clean Ru(0001), C atom (in C14H16Ru; bonded to 2 H and 2 C; one of 2 alike) of reacted Ru(EtCp)2 (split into C14H16Ru (on Ru) and 2 × H (on Ru)), coverage 0.99 per nm² by PBEsol ΔSCF on r²SCAN+rVV10 geometries (remark: not checked against measurements; other products may be lower; the hole is probably overscreened in this small cell; a charge-transfer final state, so the main line may lie higher) -> core-level C 1s binding-energy shift (relative to C bonded to 2 H and 2 C in gaseous Ru(EtCp)2, after adding the adsorbate-free surface's work function) 0.35 eV
SiO₂ (amorphous, dried, strained and exposed Si, free OH: 1.4/nm²), C atom (bonded to 2 H, N and C; one of 4 alike) of intact adsorbed Hf(NEtMe)4, coverage 0.69 per nm² by PBEsol ΔSCF on r²SCAN+rVV10 geometries (remark: not checked against measurements; one small patch, and a learned potential made the glass; the surface is metastable, as it has a lower form; at best metastable, as a reacted form is lower) -> carbon 1s core-electron binding energy shift (ΔCEBE) from C bonded to 2 H, N and C in gaseous tetrakis(ethylmethylamino)hafnium 0.14 eV
Si(100)-(2×1):H with H–Si–Si–H dimers, C atom (in C2H6Ga; bonded to 3 H and Ga; one of 2 alike) of the adsorbed product of the step Si-H* + GaMe3 → Si-GaMe2* + CH4, coverage 0.85 per nm² by r²SCAN ΔSCF on r²SCAN+rVV10 geometries (remark: not checked against measurements; the product may have lower forms) -> C 1s CLS (ref.: C bonded to 3 H and Ga in GaMe3 gas) -1.01 eV, initial-state part of the C 1s shift (relative to C bonded to 3 H and Ga in gaseous GaMe3) 0.52 eV, final-state (screening) part of the C 1s shift (relative to C bonded to 3 H and Ga in gaseous GaMe3) -1.53 eV
clean RuAl(110), C atom (in C4H11NSi; bonded to 2 H, N and C; one of 2 alike) of reacted SiH3(NEt2) (split into C4H11NSi (on Al and Ru) and 2 × H (on Ru)), coverage 1.00 per nm² by PBEsol ΔSCF on r²SCAN+rVV10 geometries (remark: not checked against measurements; other products may be lower) -> core-level C 1s binding-energy shift (relative to C bonded to 2 H, N and C in gaseous SiH3(NEt2), after adding the adsorbate-free surface's work function) -1.24 eV
a-Al₂O₃ functionalized with OH at 7.2 groups/nm², C atom (in C12H31N4W; bonded to 3 H and N; 0.9 Å above the adsorbate-free surface's top heavy atom) of reacted W(NtBu)2(NMe2)2 (turned into C12H31N4W (with H from the slab, on O)), coverage 0.45 per nm² by r²SCAN ΔSCF on r²SCAN+rVV10 geometries (remark: not checked against measurements; one small patch, and a learned potential made the glass; the surface is metastable, as it has a lower form; other products may be lower) -> core-level C 1s binding-energy shift (relative to C bonded to 3 H and N in gaseous W(NtBu)2(NMe2)2) 0.67 eV, initial-state part of the C 1s shift (relative to C bonded to 3 H and N in gaseous W(NtBu)2(NMe2)2) 1.29 eV, final-state (screening) part of the C 1s shift (relative to C bonded to 3 H and N in gaseous W(NtBu)2(NMe2)2) -0.62 eV
hydroxylated (1̄11) surface of monoclinic HfO₂ with 2.3 terminal and 2.3 bridging OH groups per nm², C atom (bonded to 4 C) of intact adsorbed tBuCOOH, coverage 0.76 per nm² by PBEsol ΔSCF on r²SCAN+rVV10 geometries (remark: not checked against measurements; at best metastable, as a reacted form is lower) -> core-level C 1s binding-energy shift (relative to C bonded to 4 C in gaseous tBuCOOH) -0.64 eV
Ir(111)-(2×2)-O (θ = 1/4, fcc sites), C atom (in C4H10Al; bonded to 2 H, C and Al) of reacted AlEt3 (split into C4H10Al (on Ir and O) and C2H5 (on O)), coverage 0.98 per nm² by r²SCAN ΔSCF on r²SCAN+rVV10 geometries (remark: not checked against measurements; other products may be lower) -> core-level C 1s binding-energy shift (relative to C bonded to 2 H, C and Al in gaseous AlEt3, after adding the adsorbate-free surface's work function) -0.61 eV, initial-state part of the C 1s shift (relative to C bonded to 2 H, C and Al in gaseous AlEt3, after adding the adsorbate-free surface's work function) 1.21 eV, final-state (screening) part of the C 1s shift (relative to C bonded to 2 H, C and Al in gaseous AlEt3, after adding the adsorbate-free surface's work function) -1.82 eV
β-Si₃N₄ (0001) surface without adsorbates, C atom (in C2H5; bonded to 2 H and C, and to Si of the surface) of reacted ZnEt2 (split into C2H5Zn (on N and Si) and C2H5 (on Si)), coverage 0.67 per nm² by PBEsol ΔSCF on r²SCAN+rVV10 geometries (remark: not checked against measurements; the surface is metastable, as it has a lower form; other products may be lower) -> core-level C 1s binding-energy shift (relative to C bonded to 2 H, C and Zn in gaseous ZnEt2) -0.49 eV
SiO2 on the polar faces of 4H-SiC, C atom (bonded to 1 H at 1.08 Å and 3 Si at 1.86 to 1.88 Å; bonded to the added H; 3.9 Å into the 4H-SiC from the interface at the Si face (0001) of 4H-SiC) (the higher in binding energy of 2 such) at a Si vacancy with added 4 H (charge 0; 3.2 Å into the 4H-SiC from the interface at the Si face (0001) of 4H-SiC) in a stack by r²SCAN ΔSCF on HSE06 geometries (remark: atoms' shifts narrowly missed their lab check; one small model of the interface) -> C 1s core-level shift relative to the same atom in the defect-free structure 0.08 eV
clean Co(0001), C atom (bonded to 3 H and C; one of 2 alike) of intact adsorbed acetylacetone (enol), coverage 1.19 per nm² by PBEsol ΔSCF on r²SCAN+rVV10 geometries (remark: not checked against measurements) -> core-level C 1s binding-energy shift (relative to C bonded to 3 H and C in gaseous Hacac, 1.49 Å from its heavy neighbour, after adding the adsorbate-free surface's work function) -1.59 eV
Mo(110) slab with a p(2×1) array of O adatoms in threefold-coordinated hollows (½ monolayer), C atom (bonded to 2 H, N and C) of intact adsorbed BuNH2, coverage 0.89 per nm² by r²SCAN ΔSCF on r²SCAN+rVV10 geometries (remark: not checked against measurements) -> core-level C 1s binding-energy shift (relative to C bonded to 2 H, N and C in gaseous BuNH2, after adding the adsorbate-free surface's work function) -0.28 eV, initial-state part of the C 1s shift (relative to C bonded to 2 H, N and C in gaseous BuNH2, after adding the adsorbate-free surface's work function) 1.68 eV, final-state (screening) part of the C 1s shift (relative to C bonded to 2 H, N and C in gaseous BuNH2, after adding the adsorbate-free surface's work function) -1.96 eV
clean a-InGaZnO₄ slab, C atom (bonded to 3 H and N; one of 6 alike) of intact adsorbed ZrCp(NMe2)3, coverage 0.86 per nm² by HSE06 ΔSCF on r²SCAN+rVV10 geometries (remark: not checked against measurements; one small patch, and a learned potential made the glass; at best metastable, as a reacted form is lower) -> ΔEB(C 1s) vs. gas-phase CpZr[N(CH3)2]3 (C bonded to 3 H and N) 0.43 eV
Si₀.₅Ge₀.₅(100)-(2×1) slab whose dimer atoms each carry one H, C atom (in C3H7O2; bonded to H, 2 O and C) of reacted EtCOOH (turned into C3H7O2 (with H from the slab, on Si)), coverage 0.82 per nm² by HSE06 ΔSCF on r²SCAN+rVV10 geometries (remark: not checked against measurements; one random arrangement of the alloy; other products may be lower) -> core-level C 1s binding-energy shift (relative to C bonded to 2 O and C in gaseous EtCOOH) -2.69 eV